{"compound": "a free-standing (001) film of 6 cation layers cut from antipolar orthorhombic (Pbca) Hf0.5Zr0.5O2", "system": "indexed on a 10.0 × 5.2 × 5.1 Å cell, Hf and Zr in alternate planes, with 2 H2O taken up on each face per 53 Å² cell", "method": "r2SCAN+rVV10", "remark": "not checked against measurements; sensitive to the arrangement of H", "abs. face-to-face vacuum-level offset [eV]": 0.00, "Δ(E_vac − E_VBM) relative to the bare film (bulk VBM, mean of the two faces) [eV]": -0.86}
{"compound": "polar o-phase (Pca21) ZrO₂ (010) film with 6 layers of metal ions and vacuum on both sides", "system": "polar c axis, coverage of 2 NH₃ per 27 Å² on each face", "method": "r2SCAN on r2SCAN+rVV10 geometries", "remark": "not checked against measurements; sensitive to the arrangement of H", "abs. face-to-face vacuum-level offset [eV]": 0.00}
{"compound": "vacuum-separated HfO₂ (111) slab containing 5 cation layers and constructed from the monoclinic structure (space group P21/c)", "system": "1 H₂O adsorbed on each surface per 49 Å² cell", "method": "r2SCAN+rVV10", "remark": "not checked against measurements; sensitive to the arrangement of H", "abs. face-to-face vacuum-level offset [eV]": 0.00, "Δ(E_vac − E_VBM) relative to the bare film (bulk VBM, mean of the two faces) [eV]": -0.24}